DFT results

| Crystal | Symmetry | Method | Mean Ta–neighbor distance (6 nearest neighbors) [Å] |
|---|---|---|---|
| SrTa2O6 | C2/m | DFT-r2SCAN | 2.018 |